Calculated properties

Task: estimate the DFT-r2SCAN result for AgCl3GaH2Si3 in C2/m.
Answer: ρ_calc 3.00 g cm⁻³, ΔE vs. competing phases 72 meV/atom and E_coh per atom 3.30 eV/atom

Q: What does RPBE give for the LaMnSi(001) surface in P4/nmm?
A: The RPBE ΔE_ads(*N) is -0.85 eV.

Task: estimate the DFT-HSE06 result for CuGePSe in Pca2_1.
Answer: calculated smallest valence-to-conduction band separation at the same k-point 1.18 eV and bandgap calculated with spin–orbit coupling (SOC) 0.99 eV

Task: estimate the DFT-r2SCAN result for Al4N5Y in R3m.
Answer: ρ_calc 3.86 g cm⁻³, ΔE vs. competing phases 178 meV/atom and E_coh per atom 5.76 eV/atom

Task: estimate the DFT-r2SCAN result for La2Lu3YMoSb2 in P-6m2.
Answer: bulk elastic modulus 62 GPa

Task: estimate the DFT-r2SCAN result for the C5Ca3Hf5O3(001) surface in P4/nmm.
Answer: surface formation energy 0.64 J m⁻²

Q: What does DFT-r2SCAN give for WMoO6 in P-1?
A: The V/N is 13.3 Å³ per atom.

Task: estimate the DFT-HSE06 result for BaTiSi3O9 in P-6c2.
Answer: calculated smallest valence-to-conduction band separation at the same k-point 5.06 eV and bandgap calculated with spin–orbit coupling (SOC) 5.04 eV

Task: estimate the DFT-r2SCAN result for BaP2Si in I-42d.
Answer: ρ_calc 3.82 g cm⁻³ and E_coh per atom 4.22 eV/atom

Task: estimate the DFT-r2SCAN result for the Cu3Ir8Li4Sb4Sc3Sn6Zr7(001) surface in P2 (remark: may be polar).
Answer: surface formation energy 1.43 J m⁻²

Task: estimate the r2SCAN+U result for CoTiTaO6 in P42nm.
Answer: modulus of elasticity in shear 120 GPa and modulus of elasticity 309 GPa

Q: What does DFT-r2SCAN give for C2LaRu2 in Fddd?
A: The formation energy is -0.20 eV/atom.

Q: What does RPBE give for the Ga3Hf2Zn(311) surface in Cmmm (slab: large)?
A: The RPBE ΔE_ads(*H) is -0.47 eV.

Q: What does DD-r2SCANH with spin-orbit coupling give for CdO2Tl2 in R-3m?
A: The offset of the lowest direct gap above the band gap computed with DD-r²SCANH is 0.86 eV.

Task: estimate the DFT-r2SCAN result for the (100) surface of ScPd7 in Cmmm.
Answer: vacuum work function 4.86 eV

Task: estimate the DFT-r2SCAN result for HfLi2MgN4Zr in P2_1/m.
Answer: net magnetization 0.00 μB per atom

Experiment gives Ca2Sn (Pnma) a band gap of 0.9 eV (298 K).
Task: estimate the r2SCANh result for Ca2Sn in Pnma.
Answer: calculated VBM–CBM gap 0.62 eV

Task: estimate the r2SCAN+U result for O14Sr4Ti5 in C2/m.
Answer: calculated smallest valence-to-conduction band separation at the same k-point 2.64 eV

Q: What does DFT-HSE06 give for AcAl2BiO6 in Imm2?
A: The net magnetization is 0.00 μB per atom.

Task: estimate the DFT-r2SCAN result for Rb2Sr2GeNb2O10 in Ccce.
Answer: net magnetization 0.00 μB per atom

Task: estimate the r2SCAN+rVV10 result for Cd28Li3Se32V in P-43m.
Answer: calculated VBM–CBM gap 0.76 eV

Q: What does DFT-r2SCAN give for CoAlO2 in R-3m?
A: The V/N is 9.9 Å³ per atom.

Task: estimate the DFT-r2SCAN result for chalcopyrite MgSnAs2 in I-42d.
Answer: formation energy -0.41 eV/atom

Q: What does r2SCAN+rVV10 give for As4CdSi2Zn in I-4?
A: The V/N is 22.4 Å³ per atom.